Simulation summary

| crystal | space group | method | energy relative to the P42/mnm structure [meV/atom] |
|---|---|---|---|
| Zr2N | P-3m1 | SevenNet-0 (machine-learned potential) | -27.38 |